{"compound": "Li2HPSe4", "space_group": "P1", "method": "LC-ωPBE", "computed smallest valence-to-conduction band gap at the same k-point [eV]": 7.872}
{"compound": "ScCo₂TaO₆", "space_group": "R3", "method": "DFT-PBEsol", "remark": "doubtful: the cells may be in different spin or electronic states, so their differences needn't come from the stated change", "softest optical mode frequency at q = 0 (negative if unstable) [1/cm]": 135.3}